According to PBE+D3, Bi substituting for Se (site 3 of 4) in In3GaSe4 (P3m1) (1 in 16) (remark: doubtful: the moment doesn't fit the electron count, so bands are partly filled on this k-mesh) has a net magnetic moment of the simulation cell (spin only) of 0.555 μ_B and a max. atomic spin moment m_s of 0.280 μ_B.
At the LDA level, N substituting for O in stishovite (SiO2) (P42/mnm) (1 in 16) shows a net magnetic moment of the simulation cell (spin only) of 1 μ_B and a max. atomic spin moment m_s of 0.505 μ_B.
At the PBEsol+D3 level, an As substitutional on Se in SiSe2 (C2/c) (sublattice concentration 1/24) shows a net magnetic moment of the simulation cell (spin only) of 1 μ_B and a max. atomic spin moment m_s of 0.258 μ_B.
According to PBE, a neutral missing O atom (next to 4 Ba and 2 Sr) in Ba5SrO6 (C2/m) (supercell of 24 atoms) has a net magnetic moment of the simulation cell (spin only) of 0.000 μ_B and a max. atomic spin moment m_s of 0.000 μ_B.
At the LDA level, a neutral missing Zr atom in monoclinic ZrO2 (P21/c) (supercell of 24 atoms) shows a net magnetic moment of the simulation cell (spin only) of 4 μ_B and a max. atomic spin moment m_s of 0.459 μ_B.
According to LDA, a N substitutional on O (next to 1 Sb) in Cs2BiSbO4 (C2) (with 12.5% nitrogen) (remark: doubtful: it relaxed to a cell whose proportions differ from the given one's by over 8%) has a net magnetic moment of the simulation cell (spin only) of 1 μ_B and a max. atomic spin moment m_s of 0.426 μ_B.
According to optB88-vdW, a neutral Ga vacancy in GaAlInN3 (P3m1) (24-atom cell) (remark: doubtful: the moment doesn't fit the electron count, so bands are partly filled on this k-mesh) has a net magnetic moment of the simulation cell (spin only) of 2.693 μ_B and a max. atomic spin moment m_s of 0.440 μ_B.
At the MS2 level, N substituting for O (10-fold site) in HfZrO4 (P-4m2) (12.5% N) shows a net magnetic moment of the simulation cell (spin only) of 1 μ_B and a max. atomic spin moment m_s of 0.272 μ_B.
According to PBEsol, Si8C7N (P-4m2) (distant dopant pair) (remark: doubtful) has a net magnetic moment of the simulation cell (spin only) of 0.143 μ_B, a max. atomic spin moment m_s of 0.004 μ_B and a defect pairing energy (negative when pairing is favourable) of 0.315 eV.
According to HSE06, a neutral Ti vacancy (site 2 of 2) in HfNbTi2O8 (Cmm2) (24-atom cell) has a net magnetic moment of the simulation cell (spin only) of 2 μ_B and a max. atomic spin moment m_s of 0.495 μ_B.
At the PBEsol+U level, a neutral missing Ti atom in NaSr2LaTi4O12 (P-42m) (supercell of 40 atoms) shows a net magnetic moment of the simulation cell (spin only) of 3.998 μ_B and a max. atomic spin moment m_s of 0.417 μ_B.
At the LDA level, a neutral interstitial Cu atom in ordered Sn0.125Si0.875 (Cmm2) (supercell of 24 atoms) (remark: doubtful) shows a net magnetic moment of the simulation cell (spin only) of 0.003 μ_B and a max. atomic spin moment m_s of 0.000 μ_B.
At the r2SCAN level, a neutral missing Si atom (site 2 of 4) in ordered Ge0.2Si0.8 (C2/m) (supercell of 30 atoms) (remark: doubtful: the moment doesn't fit the electron count, so bands are partly filled on this k-mesh) shows a net magnetic moment of the simulation cell (spin only) of 0.676 μ_B and a max. atomic spin moment m_s of 0.146 μ_B.
At the revPBE level, a neutral missing Si atom in sillimanite (Al2SiO5) (supercell of 32 atoms) shows a net magnetic moment of the simulation cell (spin only) of 4 μ_B and a max. atomic spin moment m_s of 1.042 μ_B.
At the r2SCAN+D3(BJ) level, an As substitutional on Se in ZrSn2S5Se (P3m1) (sublattice concentration 1/4) (remark: doubtful: the moment doesn't fit the electron count, so bands are partly filled on this k-mesh) shows a net magnetic moment of the simulation cell (spin only) of 0.778 μ_B and a max. atomic spin moment m_s of 0.239 μ_B.
According to PBE, Al substituting for Ge in alpha-cristobalite GeO2 (P41212) (1 in 8) (remark: doubtful) has a net magnetic moment of the simulation cell (spin only) of 0.000 μ_B and a max. atomic spin moment m_s of 0.000 μ_B.
At the HSEsol level, a Bi substitutional on Se in β-InSe (sublattice concentration 1/16) (remark: doubtful) shows a net magnetic moment of the simulation cell (spin only) of 0.011 μ_B and a max. atomic spin moment m_s of 0.002 μ_B.
At the r2SCAN+rVV10 level, a S substitutional on Br in Te6O11Br2 (Cmcm) (sublattice concentration 1/4) shows a net magnetic moment of the simulation cell (spin only) of 1 μ_B and a max. atomic spin moment m_s of 0.704 μ_B.
According to PBE, a N substitutional on O in scheelite-type HfGeO4 (sublattice concentration 1/16) has a net magnetic moment of the simulation cell (spin only) of 1 μ_B and a max. atomic spin moment m_s of 0.756 μ_B.
According to PBEsol+D3(BJ), a Cd substitutional on Al in delafossite CuAlO2 (R-3m) (sublattice concentration 1/7) has a net magnetic moment of the simulation cell (spin only) of 1 μ_B and a max. atomic spin moment m_s of 0.119 μ_B.
According to PBEsol, a Cd substitutional on Ga in GaSb (with 25% cadmium) (remark: doubtful) has a net magnetic moment of the simulation cell (spin only) of 0.340 μ_B and a max. atomic spin moment m_s of 0.033 μ_B.
According to PBE, a neutral missing As atom in CuPt-ordered GaP0.5As0.5 (supercell of 28 atoms) (remark: doubtful) has a net magnetic moment of the simulation cell (spin only) of 0.363 μ_B and a max. atomic spin moment m_s of 0.030 μ_B.
According to PBE, a neutral missing Sc atom (site 1 of 2) in Sc2GaAl3N6 (Cm) (supercell of 36 atoms) (remark: doubtful: the moment doesn't fit the electron count, so bands are partly filled on this k-mesh) has a net magnetic moment of the simulation cell (spin only) of 1.629 μ_B and a max. atomic spin moment m_s of 0.721 μ_B.
According to HSE06, a neutral missing Si atom (site 8 of 8) in GeSi2 (Cm) (supercell of 36 atoms) (remark: doubtful) has a net magnetic moment of the simulation cell (spin only) of 0.000 μ_B.